DFT results

* Ge4S2SeTe in Cm, at 2 GPa: B3LYP computed direct gap E_g,dir 0.848 eV
* francium scandium telluride FrScTe₂ in P6₃/mmc: HSE12s computed direct gap E_g,dir 1.978 eV